Task: estimate the rev-vdW-DF2//r²SCAN+rVV10 result for HfCl4 adsorbed on a full inhibitor layer of 2,2,6,6-tetramethyl-3,5-heptanedione (enol) (bound by Hthd + OH* → C11H19O2* + H2O; 1.4 per nm²) on amorphous SiO2 with 4.1 OH/nm² (1.45 nm² surface unit cell) (remark: not checked against measurements; one patch of a glass that a learned potential made; the reference layer relaxed to a lower form; the slab has a lower form).
Answer: energy of molecular adsorption, with negative values meaning bound -0.82 eV